DFT results

compound & space group & system & functional & result \\
\hline
Nb2Ta4HfC7 & R3m & P incorporated on the C sublattice (PC) (site 2 of 7), P doping level: 14.3% & DFT-r2SCAN & D(E) averaged from about 0.4 eV below to about 0.4 eV above E_F 0.361 states/eV per atom \\
B2S2Te & P-3m1 & - & PBE+D3(BJ) & heat of formation 0.04 eV per atom \\